Task: estimate the r2SCAN result for BaLa2Te4 in Cmcm, No. 63.
Answer: lattice constant a 4.668 Å, lattice constant b 15.27 Å and lattice constant c 15.76 Å

Task: estimate the HSE06 result for the neutral point defect V_{O} (site 1 of 2) in BaSrW2O8 in I-4m2, No. 119 (36-site supercell).
Answer: calculated widest gap near the Fermi level 3.275 eV and calculated gap between filled and empty levels 3.275 eV